DFT results

Task: estimate the MACE-MPA-0 (machine-learned potential) result for anatase-type SnO2 in I4_1/amd.
Answer: E − E(Pbcn) 59.08 meV/atom

Q: What does PET-OMat-S (machine-learned potential) give for Al2B4As3PSb2 in Cm?
A: The volume per atom is 18.3 A^3/atom.

Task: estimate the r2SCAN meta-GGA result for ordered CdSe0.8Te0.2 in R3m (ε_biax = +1% in the (11-20) plane).
Answer: volume per atom 30.4 A^3/atom

Task: estimate the DFT-LDA result for HgSnSeTe in Amm2 (on the lattice of PbSnSeTe).
Answer: DOS within ~0.2 eV of E_F 0.526 states/eV per atom and average band velocity magnitude at E_F 4.812 10⁵ m/s